Computed values

crystal	symmetry	system	functional	result
TiCrP8	C2	-	PBEsol+SOC	density of states within about 0.4 eV of the Fermi level 0.407 states/eV per atom; largest spin moment on one atom 0.796 μB; largest orbital moment on one atom, in size 0.003 μB
GaAl2BP4	Amm2	lead incorporated on the aluminum sublattice, 1 out of 8	r²SCAN	lattice constant a 3.714 Å; lattice constant b 7.425 Å; lattice constant c 10.78 Å; mean distance from the doped site to its 4 nearest neighbours 2.615 Å; change in volume per atom 2.181 %